Calculated properties

With WC, we obtain for Nb8Fe (Fmmm) (at 8 GPa) a density of states within about 0.2 eV of the Fermi level of 0.953 states/eV per atom.
Calculations on rhombohedral CaBi2GeO6 (R3) (on the lattice of CaBi2NbO6) with GW (G0W0 from HSE06) yield a theoretical smallest direct gap of 3.993 eV and a median energy of the optical transitions of 7.319 eV.